Task: estimate the r2SCAN+rVV10 with HSE06 band edges result for a WS₂/GeI₂ heterobilayer.
Answer: conduction band offset Ec(WS₂) − Ec(GeI₂) -0.210 eV

Task: estimate the r2SCAN+rVV10 with HSE06 band edges result for an InSe/MoTeS heterobilayer.
Answer: conduction band offset Ec(InSe) − Ec(MoTeS) 0.663 eV

Task: estimate the r2SCAN+rVV10 with HSE06 band edges result for a HfSe₂/GeS heterobilayer.
Answer: conduction band offset Ec(HfSe₂) − Ec(GeS) -1.58 eV

Task: estimate the r2SCAN+rVV10 with HSE06 band edges result for YOI on WTeSe.
Answer: conduction band offset Ec(YOI) − Ec(WTeSe) 1.48 eV

Task: estimate the r2SCAN+rVV10 with HSE06 band edges result for an arsenene/MoS₂ heterobilayer.
Answer: conduction band offset Ec(arsenene) − Ec(MoS₂) 0.565 eV

Task: estimate the r2SCAN+rVV10 with HSE06 band edges result for a MgBr₂/BiOI heterobilayer.
Answer: conduction band offset Ec(MgBr₂) − Ec(BiOI) 2.59 eV

Q: What does r2SCAN+rVV10 with HSE06 band edges give for PdSe2 on WSe2?
A: The conduction band offset Ec(PdSe₂) − Ec(WSe₂) is -0.154 eV.

Q: What does r2SCAN+rVV10 with HSE06 band edges give for a CdCl₂/Sb₂Te₃ heterobilayer?
A: The conduction band offset Ec(CdCl₂) − Ec(Sb₂Te₃) is 0.917 eV.